| Crystal | Symmetry | System | Method | Remark | Result |
|---|---|---|---|---|---|
| elemental ruthenium | P63/mmc | random substitution of ruthenium by silver, defect-to-lattice-site ratio 3.1:100 | DFT (PBEsol) | - | D_calc 12.6 g/cc; volumetric strain with respect to the ideal crystal with an equal number of sites (error bar of at least 0.5 percentage points) 0.6 % |
| solid In2(NHtBu)2(NMe2)4 | - | molecular crystal, space group P21/c, 2 formula units per primitive cell, hypothetical packing copied from the Al analogue | rev-vdW-DF2 | the real compound may be bridged, and far less volatile | D_calc 1.538 g/cc; cell edge length parallel to the unique axis 15.910 Å |
| Al2La | Fd-3m | randomly placed La atoms on Al sites, 5.9 per 100 lattice sites, or 9% of the Al sites | DFT (PBEsol) | from only two cells | D_calc 5.09 g/cc; volumetric strain with respect to the ideal crystal with an equal number of sites (error bar of at least 0.5 percentage points) 5.9 % |
| Ir | Fm-3m | randomly placed Ru atoms on Ir sites, 12.0 per 100 lattice sites | DFT (PBEsol) | - | D_calc 21.5 g/cc; volumetric strain with respect to the ideal crystal with an equal number of sites (error bar of at least 0.5 percentage points) -0.7 % |
| polar orthorhombic (Pca21) ZrO2 with Na on 6.25% of the cation sites and compensating vacancies on 4.69% of the O sites | - | fully relaxed, single Zr30Na2O61 SQS | r2SCAN+rVV10 | - | density (ρ) 5.716 g/cc; effective polar-mode frequency 293 cm⁻¹ |
| solid Cu4(C6H14PSe2)4 (C6H14PSe2 has SMILES CC(C)P(=[Se])([Se-])C(C)C) | - | P21/c molecular crystal with 4 formula units in the primitive unit cell | rev-vdW-DF2 | - | D_calc 2.151 g/cc; cell edge length parallel to the unique axis 17.518 Å |
| solid Sc(C5H4SiMe3)3 (C5H4SiMe3 has SMILES C[Si](C)(C)c1cc[cH-]c1) | - | molecular crystal, space group Pbca, 8 formula units per primitive cell, hypothetical packing copied from the Lu analogue | rev-vdW-DF2 | - | D_calc 1.204 g/cc; length of the shortest crystallographic axis 8.029 Å; second-longest unit-cell edge 22.110 Å; max(a, b, c) 28.401 Å |
| wurtzite ZnS with Mg on 4.17% of the cation sites | - | stress-free, one quasi-random Zn46Mg2S48 cell | r2SCAN+rVV10 | - | density (ρ) 4.077 g/cc; effective polar-mode frequency perpendicular to the c-axis 284 cm⁻¹; effective polar phonon frequency parallel to c 280 cm⁻¹ |